Simulation summary

crystal & case & theory & remark & result \\
\hline
OH-terminated amorphous TiO2 (4.1 OH nm⁻²) & tetrakis(dimethylamido)hafnium adsorbed, 1.46 nm² supercell, gas pressure 10 Pa & transition-state theory on r2SCAN+rVV10 & not checked against measurements; one patch of a glass that a learned potential made & base-10 logarithm of the equilibrium fractional coverage of the intact adsorbate at 250 °C, without reactions 0.0 \\
O_i near the a-Al2O3/a-InGaZnO4 interface & site in a-InGaZnO4 at 2.3 Å from interface no. 1, bound to 2 O in the +2 state and to 2 Ga plus 1 Zn in the -2 state & r2SCAN & one site in one model; the glass itself may hold the carrier; includes a wider rearrangement of the stack; the defect moves or rebonds away from this site; not converged with the cell's size; the same calculation in HSE06 missed its lab check & E(0/-2) − EV, with EV of amorphous InGaZnO4 0.79 eV \\
Si3N4(10-10) (β phase, clean starting surface, 3.0 replacements nm⁻², each 2 N by 3 O) & reaction 2 N(surface) + 3 H2O(g) → 3 O(surface) + 2 NH3(g), 1.32 nm² supercell & rev-vdW-DF2//r2SCAN+rVV10 & not checked against measurements; a rebuilt layer, which a real surface needn't reach; this coverage is unstable against its neighbours, or a lower structure was missed & cumulative average reaction energy up to this coverage, starting from zero -6.00 eV; mean ΔE_rxn from 2.3 nm⁻² up to this coverage -3.64 eV \\
bare Co(0001) & band of the S-C stretch of CH2 bonded to C and S (mixed with the skeletal bend at CH2 bonded to C and S; one mode per cell) at the reacting site after the step EtSH → SEt* + H* (EtSH dissociates at a bond to H), 0.8 nm² cell & PBEsol & such values missed their lab check in r2SCAN+rVV10; the product may have lower forms & harmonic frequency 624 cm⁻¹ \\